Calculated properties

## PtCu3 in Pm-3m, +1.5% uniaxial strain along [110]
PBEsol results
atomic volume: 12.5 A^3/atom

## TaPt2Pd in #59, -0.8% (001) biaxial strain
SevenNet-l3i5 (machine-learned potential) results
E_strain: 1.877 meV/atom
average of the two in-plane principal stresses (tension taken as positive): -2.402 GPa